Calculated properties

SevenNet-l3i5 (machine-learned potential) gives Co5 Pd1 [P4/mmm, tetragonal] (+3% biaxial strain parallel to (110)) an elastic strain energy of 10.10 meV per atom and an avg. in-plane stress (+ = tension) of 4.174 GPa.

r2SCAN gives Cl6 In2 K1 Y1 [R3, rhombohedral] ([1-100]–[0001] shear strain: +1.5%) an elastic strain energy of 0.148 meV per atom and a τ_shear of 0.091 GPa.